With GGA-PBEsol, we obtain for tetragonal K<sub>2</sub>TeO<sub>4</sub> in I4/mmm a theoretical smallest direct gap of 1.939 eV.
Calculations on tetragonal SnPd<sub>2</sub>Cu in P4/mmm with GGA-PBEsol yield a B<sub>0</sub> of 167 GPa.
With DFT-LDA, we obtain for cubic LiPd<sub>2</sub> in Fd-3m a volume of 16 Å^3/atom.
With HSE06 hybrid DFT, we obtain for monoclinic Na<sub>2</sub>Li<sub>2</sub>MgZnTe<sub>4</sub> in Cm (under uniaxial strain of +2.4% in the [010] direction) a theoretical electronic band gap of 1.9 eV.
Calculations on hexagonal YNi<sub>2</sub>Ga in P6<sub>3</sub>/mmc (-3% isotropic strain within the (0001) plane) with PET-OMat-S (machine-learned potential) yield a strain energy of 23.23 meV atom⁻¹ and a mean in-plane normal stress in the tension-positive convention of -7.762 GPa.
With r2SCAN meta-GGA, we obtain for Sn3SSeTe in Imm2 a volume of 29 Å^3/atom.
With HSE06 hybrid DFT, we obtain for trigonal Pb<sub>4</sub>Sn<sub>2</sub>SeTe<sub>5</sub> in P3m1 a theoretical smallest direct gap of 0.667 eV.
Calculations on orthorhombic Fe<sub>3</sub>Pd<sub>3</sub>Mn<sub>2</sub> in Pmmm (+0.8% isotropic strain within the (001) plane) with PET-OMat-S (machine-learned potential) (remark: not the ground state) yield a strain energy of 1.196 meV atom⁻¹ and a mean in-plane normal stress in the tension-positive convention of 1.662 GPa.
With GGA-PBEsol, we obtain for cubic Ir<sub>7</sub>Zn in Fm-3m a ΔH<sub>f</sub> of 0.0 eV/atom.
Calculations on Co2Au3In2Bi in Pmm2 (at 12 GPa) with GGA-PBEsol yield a lattice constant a of 4.258 angstrom, a length of lattice vector b of 6.107 angstrom, a lattice parameter c of 5.035 angstrom, a calculated density of 14.55 g/cc, an average nearest-neighbor distance of 2.695 angstrom and a d<sub>min</sub>(Au–first shell) of 2.715 angstrom.
Calculations on rhombohedral Mg<sub>2</sub>Pb<sub>3</sub>SSe<sub>4</sub> in R3m with DFT-LDA yield a theoretical smallest direct gap of 0.941 eV.
With HSE06 hybrid DFT, we obtain for rhombohedral Ti<sub>2</sub>V<sub>3</sub>Fe in R-3m a DOS near E<sub>F</sub> (about ±0.2 eV) of 0.452 states/eV per atom, a VRH shear modulus G of 80.07 GPa, a VRH-averaged elastic modulus E of 211.3 GPa, a second-order elastic constant C<sub>11</sub> of 289.5 GPa, a second-order elastic constant C<sub>12</sub> of 138.7 GPa and a second-order elastic constant C<sub>13</sub> of 143.5 GPa.
Calculations on trigonal CaSn<sub>2</sub>S<sub>3</sub> in P-3m1 (pressure: 4.5 GPa) with HSE06 hybrid DFT yield a volumetric change of -6.471 %.
With HSE06 hybrid DFT, we obtain for orthorhombic SnPbGe<sub>4</sub>Si<sub>10</sub> in Amm2 (+1.5% isotropic strain within the (010) plane) a theoretical smallest direct gap of 0.900 eV.
Calculations on La4GeP2Se in Imma with r2SCAN meta-GGA yield a volume of 29 Å^3/atom.
With r2SCAN meta-GGA, we obtain for rhombohedral RaNiCl<sub>6</sub> in R-3m a calculated density of 4.111 g/cc, an average nearest-neighbor distance of 2.363 angstrom, a lattice constant a of 9.307 angstrom, a lattice parameter c of 8.035 angstrom and a mean distance between the nickel site and the 6 closest atoms of 2.234 angstrom.